{"formula": "Sn2SSe3", "sg": "P21/m", "case": "sheet, 2 layers", "xc": "RPBE+D3", "computed bandgap [eV]": 0.86}
{"formula": "hexagonal PtSn (10-10) surface", "case": "10.7 Å film", "xc": "r²SCAN", "surface formation energy [J/m^2]": 0.99}
{"formula": "Al2PAs (010) surface", "sg": "Cm", "case": "7.9 Å film", "xc": "HSE06+D4", "valence band maximum below the vacuum level [eV]": 6.05}
{"formula": "iron (111) surface", "sg": "Fm-3m", "case": "7.9 Å film", "xc": "PBEsol", "remark": "doubtful", "density of states N(E) averaged over approximately EF ± 0.2 eV [states/eV per atom]": 2.331}
{"formula": "Mo4S7Se", "sg": "P3m1", "case": "neutral missing Se atom, 48-atom cell, from the pure elements", "xc": "PBE+D3(BJ)", "formation energy [eV]": 2.67}
{"formula": "Ge3Si3N8", "sg": "Pm", "case": "neutral missing Si atom (site 3 of 3), 28-atom cell", "xc": "r²SCAN", "average outward breathing displacement of the defect's nearest neighbours [Å]": 0.175, "largest host-atom relaxation distance [Å]": 0.293}
{"formula": "PbSnSeTe (11-20) surface", "sg": "R3m", "case": "6.7 Å film", "xc": "HSE06@PBE", "computed smallest direct gap [eV]": 1.147}
{"formula": "magnesium chromite", "sg": "I41/amd", "case": "neutral Cr antisite on the Mg site, 28-atom cell", "xc": "PBE", "average outward breathing displacement of the defect's nearest neighbours [Å]": -0.002, "largest host-atom relaxation distance [Å]": 0.056}